1. Ru(0001) (clean surface), reaction HfCpCl3 → Hf(C5H5)Cl2* + Cl* (HfCpCl3 = trichloro(cyclopentadienyl)hafnium) at a full inhibitor layer of aniline (bound by aniline → C6H6N* + ½ H2; 1.9 per nm²), less one molecule per cell,, in-plane cell area 1.57 nm²: r²SCAN+rVV10 (remark: an unconfirmed saddle) Bader atomic charge of the Ru atom taking part in the reaction, at the transition state 0.04 e, Bader atomic charge of the Hf atom taking part in the reaction, at the transition state 2.02 e, Bader atomic charge of the Cl atom taking part in the reaction, at the transition state -0.61 e